Simulation summary

- (101) face of low cristobalite (SiO2) bearing 4.9 F atoms per nm², etch step (*O)2SiF2 + COF2(g) → (*O)SiF3 + *OCOF (COF2 breaking the Si-O back bond; once the site has reacted with 1 HF), 1.63 nm² cell: HSE06-D3(BJ)//r2SCAN+rVV10 with a CCSD(T) cluster correction (remark: r2SCAN+rVV10 missed its lab check on barriers) reaction barrier measured from the adsorbed initial state 2.17 eV, transition state energy E_TS referenced to the free reactants 1.95 eV, back-reaction barrier 2.05 eV, overall energy barrier (largest rise from any state to a later one) 2.17 eV